Simulation summary

Al₂C₂Ta₃Zr [P3m1, No. 156]
functional: PBEsol
bulk modulus: 186 GPa

AsB₂Ga₄N₄P [Cm, No. 8]
functional: HSE06
bulk modulus: 176 GPa

PdSi₂Ti₂ [P4/mbm, No. 127]
functional: r2SCAN
bulk modulus: 167 GPa

AlGaMgSe₂Te₂ [C2, No. 5]
functional: r2SCAN
bulk modulus: 34 GPa

AuNbS₃ [P2₁/m, No. 11]
functional: rVV10
bulk modulus: 47 GPa

Al₂AsSb [Cmmm, No. 65]
functional: PBEsol
bulk modulus: 56 GPa

Hf5VRu4 [P4/mmm]
functional: PET-OMat-S (machine-learned potential)
remark: not the ground state
bulk modulus: 171 GPa

Ba₂Pd₄Sb₃Sc [P4̄m2, No. 115]
functional: HSE06
bulk modulus: 76 GPa

Hf₃SSe₉Zr₂ [Cm, No. 8]
functional: PET-OMat-S+D3(BJ) (machine-learned potential)
bulk modulus: 40 GPa

HgSeTe₄Zn₄ [Cm, No. 8]
functional: Stillinger-Weber (force field)
bulk modulus: 57 GPa

AlLiSe₄Sn [Imma, No. 74]
functional: SevenNet-0 (machine-learned potential)
bulk modulus: 46 GPa

Hf₃P₄Ti [P3m1, No. 156]
functional: SevenNet-0 (machine-learned potential)
bulk modulus: 125 GPa

CoNi₃ [P4/mmm, No. 123]
functional: PBEsol
bulk modulus: 232 GPa

Ag₂AuPd₅ [Cmmm, No. 65]
functional: r2SCAN
bulk modulus: 158 GPa

MoPt₄W [P4/mmm, No. 123]
functional: EAM (force field)
bulk modulus: 198 GPa

Ag₄La₅Sn [P4/mmm, No. 123]
functional: PBEsol
bulk modulus: 58 GPa